Calculated properties

According to r²SCAN ΔSCF on r²SCAN+rVV10 geometries, a B atom (bonded to 3 F, and to N of the surface) of intact adsorbed BF3 on Si(100)(2×1) with 0.5 ML NH2 and 0.5 ML H paired on each dimer, with NH2 confined to one side of the row (coverage 0.85 per nm²) (remark: not checked against measurements) has a B 1s binding energy shift relative to B bonded to 3 F in gas-phase BF3 of -4.81 eV, a B 1s BE shift, initial-state part (reference: B bonded to 3 F in gas-phase BF3) of -1.86 eV and a final-state relaxation contribution to the B 1s chemical shift from boron bonded to 3 fluorine atoms in the free BF3 molecule of -2.95 eV. According to RPBE ΔSCF on r²SCAN+rVV10 geometries, a B atom (bonded to 3 C, and to Si of the surface) of intact adsorbed BMe3 on bare C54-phase TiSi2(001) (coverage 0.64 per nm²) (remark: not checked against measurements; the thin slab distorts; the surface is metastable, as it has a lower form; a bond of the surface opens) has a core-level B 1s binding-energy shift (relative to B bonded to 3 C in gaseous BMe3, after adding the adsorbate-free surface's work function) of -3.74 eV.